Computed values

formula & symmetry & case & method & remark & surface energy [J/m²] \\
\hline
GaKPo$_{2}$ & I4/mcm, #140 & (101)-oriented surface, film thickness 8.2 Å & r2SCAN meta-GGA & - & 0.3 \\
TaW$_{3}$ & Immm, #71 & (010)-oriented surface, film thickness 4.5 Å & EAM (force field) & - & 2.4 \\
SrAgBiSe3 & P21/m & (010) surface, 10.4 Å film & DFT (PBEsol) & - & 0.5 \\
TaPtAl & F-43m & (110) surface, 14.9 Å film & rMS-RPBEl & doubtful: it includes the strain energy of another functional's geometry & 2.5 \\
Mg$_{2}$Rh & Cmcm, #63 & (001)-oriented surface, film thickness 13.4 Å & DFT (PBEsol) & - & 0.9 \\
Pb$_{2}$SSe & Fmmm, #69 & (010)-oriented surface, film thickness 15.0 Å & r2SCAN meta-GGA & - & 0.2 \\
AgCa$_{6}$Pt$_{5}$ & Cmmm, #65 & (010)-oriented surface, film thickness 7.3 Å & PET-OMat-S (machine-learned potential) & - & 0.7 \\
Pt4Cu & R-3m & (10-11) surface, 7.1 Å film & DFT (PBEsol) & - & 2.2 \\
L12 Pd$_{3}$Ti & - & (311)-oriented surface, film thickness 3.5 Å & DFT (PBEsol) & - & 2.2 \\
Bi$_{2}$Ca$_{3}$Sb & P6$_{3}$/mcm, #193 & (10$\bar{1}$0)-oriented surface, film thickness 7.2 Å & MACE-MPA-0 (machine-learned potential) & - & 0.6 \\
O$_{6}$Rh$_{2}$Sr & P$\bar{3}$1m, #162 & (11$\bar{2}$0)-oriented surface, film thickness 5.2 Å & r2SCAN+D3(BJ)-ATM & doubtful: it includes the strain energy of another functional's geometry & 1.1 \\
Co$_{2}$Ni$_{3}$Pt & R$\bar{3}$m, #166 & (0001)-oriented surface, film thickness 12.4 Å & HSE06 hybrid DFT & doubtful: it includes the strain energy of another functional's geometry & 1.0 \\
AuRbS$_{2}$ & Cmcm, #63 & (100)-oriented surface, film thickness 11.4 Å & DFT (PBEsol) & - & 0.2 \\
IrB (iridium monoboride) & Cmcm, #63 & (100)-oriented surface, film thickness 8.1 Å & r2SCAN+SOC & - & 2.5 \\
PdAuBi6 & R-3 & (11-20) surface, 3.5 Å film & r2SCAN+SOC & - & 0.4 \\
TaZn3 & P63/mmc & (0001) surface, 20.0 Å film & vdW-DF3-opt1 & doubtful: it includes the strain energy of another functional's geometry & 2.1 \\
PtB (platinum monoboride) & I4/mmm, #139 & (100)-oriented surface, film thickness 5.7 Å & r2SCAN+D3(BJ)-ATM+SOC & - & 2.3 \\
Ca4PdIn & C2/c & (100) surface, 8.5 Å film & r2SCAN meta-GGA & - & 0.6 \\
Bi$_{2}$HgSn$_{2}$ & P4/mbm, #127 & (100)-oriented surface, film thickness 12.9 Å & r2SCAN meta-GGA & - & 0.2 \\
In$_{2}$Mg$_{6}$N & Fm$\bar{3}$m, #225 & (111)-oriented surface, film thickness 5.1 Å & r2SCAN meta-GGA & - & 0.6 \\
IO$_{6}$PtRb & P312, #149 & (11$\bar{2}$0)-oriented surface, film thickness 5.2 Å & MACE-MPA-0 (machine-learned potential) & - & 0.7 \\
CdHgTe$_{2}$ & I$\bar{4}$2d, #122 & (110)-oriented surface, film thickness 6.9 Å & r2SCAN meta-GGA & - & 0.2 \\
Ge$_{2}$HfZr & Pmc2$_{1}$, #26 & (010)-oriented surface, film thickness 10.7 Å & DFT (PBEsol) & - & 2.3 \\
Mg$_{5}$Sn$_{2}$ & Ibam, #72 & (110)-oriented surface, film thickness 13.1 Å & OFR2 & doubtful: it includes the strain energy of another functional's geometry & 0.5 \\
NbSi$_{6}$TaW & Fmm2, #42 & (100)-oriented surface, film thickness 6.9 Å & DFT (PBEsol) & - & 2.4 \\
MoP$_{4}$TaW$_{2}$ & P$\bar{6}$m2, #187 & (11$\bar{2}$0)-oriented surface, film thickness 6.5 Å & r2SCAN+SOC & doubtful: it includes the strain energy of another functional's geometry & 2.5 \\
LiMgPdSn & F$\bar{4}$3m, #216 & (110)-oriented surface, film thickness 9.1 Å & DFT (PBEsol) & - & 0.9 \\
Au3Cu2Zn3 & P-62m & (10-10) surface, 6.0 Å film & DFT-LDA & doubtful: it includes the strain energy of another functional's geometry & 1.7 \\
Pd$_{5}$Ti$_{2}$ & C2/c, #15 & (001)-oriented surface, film thickness 3.5 Å & DFT (PBEsol) & - & 2.1 \\
Ge$_{6}$Ir$_{4}$La & I$\bar{4}$2m, #121 & (001)-oriented surface, film thickness 4.5 Å & r2SCAN meta-GGA & - & 1.3 \\
AsLa$_{2}$Te & P4/mmm, #123 & (110)-oriented surface, film thickness 12.5 Å & r2SCAN meta-GGA & - & 0.5 \\
AuInZr & P$\bar{6}$2m, #189 & (10$\bar{1}$0)-oriented surface, film thickness 18.7 Å & r2SCAN meta-GGA & - & 1.5 \\